Computed values

1. La5In2Ge (Pbam): r2SCAN La-5d N(EF) per eV per La atom 0.82, La-4f N(EF) per eV per La atom 0.097, In-5s N(EF) per eV per In atom 0.024, In-5p N(EF) per eV per In atom 0.49, Ge-4s N(EF) per eV per Ge atom 0.022, Ge-4p N(EF) per eV per Ge atom 0.38
2. orthorhombic Ir5MnSc6 (No. 65): r2SCAN Sc-3d N(EF) per eV per Sc atom 0.19, Mn-3d N(EF) per eV per Mn atom 0.20, Ir-5d N(EF) per eV per Ir atom 0.26